Crystal; Case; Functional; Remark; Result
(101) face of alpha-cristobalite SiO2 with 2.4 O-bound trimethylsilyl groups and 2.4 OH groups per square nanometre; "Cl atom (bonded to C of the surface; accepting an H bond from O) of reacted Cl2 (split into CH3Cl (with CH3 from the slab, with no bond to the surface) and Cl (on Si)), coverage 0.61 per nm²"; r²SCAN on r²SCAN+rVV10 geometries; "one of several forms of this termination; other products may be lower"; "Bader charge on Cl in the ground state -0.30 e; Bader charge of Cl with the core hole (hole charge included) 0.26 e; gain in QTAIM electron population of the adsorbate due to the core hole (exaggerates the charge transfer) 0.44"
pristine α-Al2O3(0001); "Cl atom (in Cl2Hf; bonded to Hf, and to Al of the surface; one of 2 alike) of the adsorbed product of the step HfCl3* → HfCl2* + Cl* (earlier: HfCl4 dissociates at its bond to Cl), coverage 0.73 per nm²"; r²SCAN on r²SCAN+rVV10 geometries; the product may have lower forms; "Bader charge on Cl in the ground state -0.71 e; Bader charge of Cl with the core hole (hole charge included) 0.04 e; gain in QTAIM electron population of the adsorbate due to the core hole (exaggerates the charge transfer) 0.24; CLS_max − CLS_min for Cl 2p3/2 over like atoms (initial state) 0.06 eV"
bare Cu(111); "Cl atom (in Cl2OP; bonded to P, and to Cu of the surface) of reacted POCl3 (split into Cl2OP (on Cu) and Cl (on Cu)), coverage 1.14 per nm²"; r²SCAN on r²SCAN+rVV10 geometries; other products may be lower; "Bader charge on Cl in the ground state -0.51 e; Bader charge of Cl with the core hole (hole charge included) 0.02 e; gain in QTAIM electron population of the adsorbate due to the core hole (exaggerates the charge transfer) 0.60"
clean Ru(0001); "Cl atom (in Cl2Si; bonded to Si) of reacted SiH2Cl2 (split into Cl2Si (on Ru) and 2 × H (on Ru)), coverage 0.99 per nm²"; r²SCAN on r²SCAN+rVV10 geometries; other products may be lower; "Bader charge on Cl in the ground state -0.74 e; Bader charge of Cl with the core hole (hole charge included) -0.06 e; gain in QTAIM electron population of the adsorbate due to the core hole (exaggerates the charge transfer) 0.79"
clean Si(100)-p(2×2) with buckled dimers; "Cl atom (in Cl4Ta; bonded to Ta, and to Si of the surface) of reacted TaCl5 (split into Cl4Ta (on Si) and Cl (on Si)), coverage 0.85 per nm²"; r²SCAN on r²SCAN+rVV10 geometries; other products may be lower; "Bader charge on Cl in the ground state -0.71 e; Bader charge of Cl with the core hole (hole charge included) -0.06 e; gain in QTAIM electron population of the adsorbate due to the core hole (exaggerates the charge transfer) 0.31"
bare a-InGaZnO4; Cl atom (bonded to Ga of the surface) of reacted SiH2Cl2 (split into ClH2Si (on O and Zn) and Cl (on Ga)), coverage 0.86 per nm²; r²SCAN on r²SCAN+rVV10 geometries; "one small patch, and a learned potential made the glass; other products may be lower"; "Bader charge on Cl in the ground state -0.58 e; Bader charge of Cl with the core hole (hole charge included) 0.12 e; gain in QTAIM electron population of the adsorbate due to the core hole (exaggerates the charge transfer) 0.27"
bare β-Si3N4(0001); "Cl atom (bonded to Hf, and to Si of the surface; one of 3 alike) of intact adsorbed HfCl4, coverage 0.67 per nm²"; r²SCAN on r²SCAN+rVV10 geometries; "the surface is metastable, as it has a lower form; partly dissociated, with a bond stretched by over 18%"; "Bader charge on Cl in the ground state -0.73 e; Bader charge of Cl with the core hole (hole charge included) -0.02 e; gain in QTAIM electron population of the adsorbate due to the core hole (exaggerates the charge transfer) 0.26"
clean Mo(110); "Cl atom (in Cl3Si; bonded to Si) of the adsorbed product of the step SiCl4 → SiCl3* + Cl*, coverage 0.89 per nm²"; r²SCAN on r²SCAN+rVV10 geometries; the product may have lower forms; Bader charge on Cl in the ground state -0.74 e
p(2×2)-O/Ir(111) (0.25 ML, fcc hollow); Cl atom (bonded to 2 Ir of the surface) of reacted Cl2 (split into 2 × Cl (on Ir)), coverage 0.98 per nm²; r²SCAN on r²SCAN+rVV10 geometries; other products may be lower; "Bader charge on Cl in the ground state -0.34 e; Bader charge of Cl with the core hole (hole charge included) 0.04 e; gain in QTAIM electron population of the adsorbate due to the core hole (exaggerates the charge transfer) 0.65"
bare RuAl(110); Cl atom (bonded to W, and to Al and 2 Ru of the surface) of intact adsorbed WCl6, coverage 1.00 per nm²; r²SCAN on r²SCAN+rVV10 geometries; at best metastable, as a reacted form is lower; "Bader charge on Cl in the ground state -0.66 e; Bader charge of Cl with the core hole (hole charge included) -0.14 e; gain in QTAIM electron population of the adsorbate due to the core hole (exaggerates the charge transfer) 0.65"
bare TiN(100); "Cl atom (bonded to Si, and to Ti of the surface; Cl-Si 2.24 Å, Cl-surface Ti 2.62 Å; one of 2 alike) of intact adsorbed Si2Cl6, coverage 0.86 per nm²"; r²SCAN on r²SCAN+rVV10 geometries; partly dissociated, with a bond stretched by over 18%; "Bader charge on Cl in the ground state -0.73 e; Bader charge of Cl with the core hole (hole charge included) -0.07 e; gain in QTAIM electron population of the adsorbate due to the core hole (exaggerates the charge transfer) 0.57"
bare NiSi (010) substrate (Pnma axes, b < a, c); "Cl atom (in Cl4W; bonded to W; one of 2 alike) of reacted WCl6 (split into Cl4W (on Ni and Si) and 2 × Cl (on Si)), coverage 0.89 per nm²"; r²SCAN on r²SCAN+rVV10 geometries; "the thin slab distorts; the surface is metastable, as it has a lower form; other products may be lower"; "Bader charge on Cl in the ground state -0.53 e; Bader charge of Cl with the core hole (hole charge included) 0.00 e; gain in QTAIM electron population of the adsorbate due to the core hole (exaggerates the charge transfer) 0.80; CLS_max − CLS_min for Cl 2p3/2 over like atoms (initial state) 0.30 eV"